Crystal; Case; Theory; Remark; Defect formation energy, q = +1 [eV]; Defect formation energy, q = -1 [eV]
Cl_O defect in a-In-Ga-O (In/Ga = 2/1); EF = EC, relative to ½Cl2 and ½O2, O site with In neighbors at 2.16, 2.17, 2.25 and 2.30 Å in the pristine host; HSE06; "a learned potential made the glass; not checked against measurements; one site in one model; may include the glass's own relaxation"; 1.89; 4.33